| crystal | symmetry | case | measured | theory | remark | calculated Eg [eV] |
|---|---|---|---|---|---|---|
| HoOF | R-3m | (0001) surface, 6.3 Å film | - | hybrid DFT (HSE06) | - | 5.81 |
| K2CdCl4 | C2/m, monoclinic | - | - | hybrid DFT (HSE06) | - | 4.96 |
| SrMg6AlIn | P4mm, tetragonal | - | - | DFT (PBEsol) | - | 0.00 |
| RhBi4 | P4/nbm, tetragonal | (110) surface, film thickness 19.9 Å | bulk RhBi4 (hexagonal): band gap 0 eV (a metal, no gap) | r2SCAN+SOC | - | 0.00 |
| Sn4C2AsSe | Amm2, orthorhombic | - | - | hybrid DFT (HSE06) | - | 0.00 |
| CaY2O2 | I4/mmm, tetragonal | (100) surface, film thickness 7.8 Å | - | DFT (PBEsol) | - | 0.00 |
| KCO2H | Cmcm, orthorhombic | - | - | DFT (PBEsol) | - | 4.19 |
| IrRh2Al3 | P4/mmm, tetragonal | - | - | r2SCAN+SOC | - | 0.00 |
| TaRh2Ni | I4/mmm, tetragonal | (100) surface, film thickness 7.7 Å | - | AM05 | - | 0.00 |
| YNiF5 | C2/c, monoclinic | (110) surface, film thickness 10.1 Å | - | hybrid DFT (HSE06) | not the ground state | 5.54 |
| Nb3CAs | Cmcm, orthorhombic | - | - | mBEEF | - | 0.00 |
| WMoSi2 | P4mm, tetragonal | (110) surface, film thickness 11.2 Å | - | optB86b-vdW | - | 0.00 |
| SrPdSi | P2_13, cubic | (001) surface, film thickness 9.7 Å | - | vdW-DF | - | 0.00 |
| BaPdSbO6 | P312, trigonal | - | - | BLYP | - | 0.00 |
| AgAuAl | Fmm2, orthorhombic | - | - | HSE12s | - | 0.00 |
| GaAl2B2P4N | Imm2 | - | - | DFT (PBEsol) | - | 0.20 |